Simulation summary

Formula; Space group; Case; Method; Remark; Result
wurtzite gallium nitride; -; Ca_Ga–Mg_Ga, charge -1, spin 1/2, about Cs symmetry, nucleus: N with 4 Ga at 1.93 to 1.97 Å, 2.9 Å from the atom with the most spin, mean of 2 alike; r2SCAN on HSE06 geometries; in a test radical the isotropic part was over 25% off the all-electron value; "isotropic part of the nitrogen-14 hyperfine tensor 4.95 MHz; ¹⁴N anisotropic hyperfine constant b (A∥ = a + 2b) 3.07 MHz"
beta-Si3N4; P63/m; Rh on Si's site, charge -2, spin 3/2, about Cs symmetry, nucleus: N with 2 Si at 1.65 Å and 1 Rh at 2.07 Å, 2.07 Å from the atom with the most spin; DD-PBE0 on HSE06 geometries; -; "isotropic part of the nitrogen-14 hyperfine tensor 12.2 MHz; ¹⁴N anisotropic hyperfine constant b (A∥ = a + 2b) 1.11 MHz; ¹⁴N nuclear quadrupole coupling constant -1.76 MHz; N↑ − N↓ in the atom's Voronoi cell 0.136 electrons"
w-aluminum nitride; -; point defect Mo_Al, charge 0, spin 1/2, about Cs symmetry, nucleus: N with 3 Al at 1.87 to 1.89 Å and 1 Mo at 1.98 Å, 1.98 Å from the atom with the most spin, mean of 2 alike; PBEsol on HSE06 geometries; the ground state is unsure; "isotropic part of the nitrogen-14 hyperfine tensor -1.66 MHz; ¹⁴N anisotropic hyperfine constant b (A∥ = a + 2b) 2.68 MHz; N↑ − N↓ in the atom's Voronoi cell 0.059 electrons"
boron nitride; No. 216; Si_B–V_N, charge +1, spin 1/2, about Cs symmetry, nucleus: N with 4 B at 1.55 to 1.57 Å, 1.55 Å from the atom with the most spin, mean of 2 alike; PBEsol on HSE06 geometries; -; "isotropic part of the nitrogen-14 hyperfine tensor 6.80 MHz; ¹⁴N anisotropic hyperfine constant b (A∥ = a + 2b) 1.34 MHz; ¹⁴N nuclear quadrupole coupling constant 0.38 MHz; N↑ − N↓ in the atom's Voronoi cell 0.021 electrons"
sinoite (disilicon dinitride oxide); -; Al_Si–Al_Si, charge +1, spin 3/2, about C1 symmetry, nucleus: N with 1 Si at 1.74 Å and 2 Al at 1.86 to 1.88 Å, with the most spin; r2SCAN on HSE06 geometries; in a test radical the isotropic part was over 25% off the all-electron value; "isotropic part of the nitrogen-14 hyperfine tensor 15.8 MHz; ¹⁴N anisotropic hyperfine constant b (A∥ = a + 2b) 11.9 MHz"
alpha-Al2O3; R-3c; Ca on Al's site next to N on O's site, charge -1, spin 1/2, about C1 symmetry, nucleus: N with 3 Al at 1.86 to 1.96 Å and 1 Ca at 2.31 Å, part of the defect and with the most spin; DD-PBE0 on HSE06 geometries; -; "isotropic part of the nitrogen-14 hyperfine tensor 22.6 MHz; ¹⁴N anisotropic hyperfine constant b (A∥ = a + 2b) 39.7 MHz; ¹⁴N nuclear quadrupole coupling constant 6.13 MHz; N↑ − N↓ in the atom's Voronoi cell 0.863 electrons"